Simulation summary

a study of an altermagnet's splitting in HSE06 (with r²SCAN+U's k-mesh correction) predicts that monoclinic NiFeF₅ [#5] has an average altermagnetic spin splitting (HSE06) of 0.026 eV.

a study of an altermagnet's splitting in HSE06 (with r²SCAN's k-mesh correction) gives orthorhombic Co₂SnSe₄ [#31] an average altermagnetic spin splitting (HSE06) of 0.039 eV.

a test of r²SCAN+U's magnetic order (no splitting calculated) predicts that CsCuCoF6 [C2/c] has an average altermagnetic spin splitting (HSE06) of 0.000 eV.

a study of an altermagnet's splitting in HSE06 (with r²SCAN's k-mesh correction) predicts that NaOsO3 [Pnma] has an average altermagnetic spin splitting (HSE06) of 0.035 eV.

a study of an altermagnet's splitting in HSE06 (with r²SCAN's k-mesh correction) gives TcP2O7 [Pa-3] (remark: from a coarse k-mesh) an average altermagnetic spin splitting (HSE06) of 0.008 eV.

a study of an altermagnet's splitting in HSE06 (with r²SCAN+U's k-mesh correction) gives tetragonal Fe₂O(PO₄) [#109] an average altermagnetic spin splitting (HSE06) of 0.297 eV.

a study of an altermagnet's splitting in HSE06 (with r²SCAN+U's k-mesh correction) predicts that orthorhombic scandium chromite [#62] has an average altermagnetic spin splitting (HSE06) of 0.025 eV.

a study of an altermagnet's splitting in HSE06 (with r²SCAN+U's k-mesh correction) predicts that monoclinic CaMnF₅ [#15] has an average altermagnetic spin splitting (HSE06) of 0.005 eV.